r2SCAN+rVV10 run on K2Tl2Al3F13 (potassium thallium aluminum fluoride) [P2/m] finished: density = 4.51 g/cm³, energy above competing phases = 33 meV/atom, cohesive energy = 4.84 eV/atom
r2SCAN+U+rVV10 run on Tl2CuCoCl6 (thallium copper cobalt chloride) [I4/m] finished: density = 5.36 g/cm³, energy above competing phases = 20 meV/atom
r2SCAN+U run on TlNiCl3 (thallium nickel chloride) [P63/mmc] finished: density = 5.08 g/cm³
r2SCAN+U run on CaLa2NiO6 (calcium lanthanum nickel oxide) [Cmc21] finished: density = 5.14 g/cm³, energy above competing phases = 196 meV/atom, states at Fermi level = 0.30 per eV per atom
r2SCAN+rVV10 run on BiCdO2I [P4/mmm] finished: density = 7.83 g/cm³, energy above competing phases = 30 meV/atom, cohesive energy = 3.36 eV/atom
DFT (PBEsol) run on BaCuSb (barium copper antimonide) [P63/mmc] finished: density = 6.38 g/cm³, states at Fermi level = 0.115 per eV per atom
DFT (r2SCAN) run on L12 TaCo3 [Pm-3m] finished: density = 12.54 g/cm³, states at Fermi level = 0.67 per eV per atom; vs observed: density 12.25 g/cm³ (α, Cu3Au type, X-ray density, metastable phase, X-ray diffraction)
DFT (r2SCAN) run on MgOsGe2 (magnesium osmium germanide) [Immm] finished: density = 8.33 g/cm³, energy above competing phases = 203 meV/atom, cohesive energy = 4.36 eV/atom, states at Fermi level = 0.47 per eV per atom
DFT (r2SCAN) run on Ni3Ge2P [Cmcm] finished: density = 7.37 g/cm³, energy above competing phases = 16 meV/atom, cohesive energy = 4.51 eV/atom, states at Fermi level = 0.48 per eV per atom
DFT (r2SCAN) run on BaCoF4 (barium cobalt fluoride) [I-42m] finished: density = 4.27 g/cm³, cohesive energy = 4.82 eV/atom; vs observed: BaCoF4 (Cmc21): density 4.98 g/cm³ (single crystal)
DFT (r2SCAN) run on Fe4Ni4C (iron nickel carbide) [I4/mmm] finished: density = 8.08 g/cm³, energy above competing phases = 146 meV/atom, cohesive energy = 4.93 eV/atom, states at Fermi level = 0.60 per eV per atom
DFT (r2SCAN) run on Cu-Al compound CuAl [R3] finished: density = 5.64 g/cm³, cohesive energy = 3.92 eV/atom, states at Fermi level = 0.16 per eV per atom; vs observed: CuAl (η, C2/m): density 5.31 g/cm³
DFT (r2SCAN) run on LiSn2P2 (lithium tin phosphide) [R-3m] finished: density = 4.60 g/cm³, energy above competing phases = 12 meV/atom, cohesive energy = 3.24 eV/atom, states at Fermi level = 0.25 per eV per atom
DFT (r2SCAN) run on LaB3O6 (lanthanum metaborate) [P1] finished: density = 4.23 g/cm³, cohesive energy = 6.88 eV/atom; vs observed: LaB3O6 (C2/c): density 4.2 g/cm³ (single crystal, X-ray density, X-ray diffraction)
DFT (r2SCAN) run on TiP (titanium phosphide) [P63/mmc] finished: density = 4.23 g/cm³, energy above competing phases = -177 meV/atom, cohesive energy = 5.35 eV/atom, states at Fermi level = 0.39 per eV per atom; vs observed: density 4.269 g/cm³ (X-ray)
DFT (r2SCAN) run on KPtAs (potassium platinum arsenide) [P21/c] finished: density = 6.58 g/cm³, energy above competing phases = 8 meV/atom, cohesive energy = 3.78 eV/atom, states at Fermi level = 0.22 per eV per atom
r2SCAN+U run on Rb2FeO3 [C2/c] finished: density = 4.49 g/cm³, energy above competing phases = 14 meV/atom
r2SCAN+U run on RbUO3 [Pm-3m] finished: density = 7.57 g/cm³, energy above competing phases = -60 meV/atom
r2SCAN+D3 run on Lu2(CN2)3 [R32] finished: density = 4.73 g/cm³, energy above competing phases = 47 meV/atom
r2SCAN+rVV10 run on Rb2NiCl6 (rubidium nickel chloride) [P63mc] finished: density = 3.27 g/cm³, energy above competing phases = 18 meV/atom, cohesive energy = 3.09 eV/atom
r2SCAN+D4 run on delafossite CuTaN2 [R-3m] finished: density = 9.21 g/cm³, energy above competing phases = 152 meV/atom
DFT (PBE) run on CaAu2 [Fd-3m] finished: density = 11.00 g/cm³, energy above competing phases = 93 meV/atom, cohesive energy = 3.29 eV/atom, states at Fermi level = 0.59 per eV per atom
DFT (PBE) run on C15 YIr2 finished: density = 14.44 g/cm³, energy above competing phases = -153 meV/atom, cohesive energy = 7.09 eV/atom, states at Fermi level = 0.56 per eV per atom
DFT (PBE) run on BaAu3 [Pm-3m] finished: density = 11.96 g/cm³, energy above competing phases = 328 meV/atom, cohesive energy = 3.04 eV/atom, states at Fermi level = 0.47 per eV per atom